Calculated properties

crystal & space group & theory & net spin moment [μ_B/atom] \\
\hline
Co1 La5 Si2 & Pbam & DFT (r2SCAN) & 0.00 \\
ZrCo4B4 & P42/n & DFT (r2SCAN) & 0.00 \\